DFT results

1. RbTiPO5 (Pna21), at 2.5 GPa: PBEsol (remark: doubtful) electron band mass 2.14 m₀